Crystal & Symmetry & System & Functional & Remark & Result \\
\hline
MgGaRhO4 & Imma, #74 & - & r2SCAN & without LO-TO splitting & highest optical phonon frequency at Γ 703 cm⁻¹ \\
MgScAlO4 & R3m, #160 & - & r2SCAN & signs depend on the cell's orientation & electrooptic constant r22 0.86 pm/V; electrooptic constant r33 0.59 pm/V; electrooptic constant r13 0.27 pm/V; electrooptic constant r51 -0.01 pm/V \\
YAG (Y3Al5O12) & Ia-3d & - & r2SCAN & - & electron–LO-phonon coupling constant αe 2.92; electron polaron binding energy Ep 235 meV; polaron-renormalized electron effective mass 2.0 m_e; Fröhlich α (holes) 4.18; binding energy of the hole polaron 344 meV; effective mass of the hole polaron 7.1 m_e \\
PdSiF6 & R-3, #148 & 300 K & r2SCAN & - & a-axis lattice thermal conductivity of a single 100 nm grain 4.5 W/m·K; phonon thermal conductivity in the b direction inside one 100 nm grain 4.5 W/m·K; single-grain lattice thermal conductivity κl (c axis, 100 nm grain) 5.5 W/m·K \\